LDA run on Ag7Cu2 [P-1], (100)-oriented surface, slab thickness = 9.3 Å (remark: doubtful: it includes the strain energy of another functional's geometry) finished: surface energy σ = 1.64 J m-2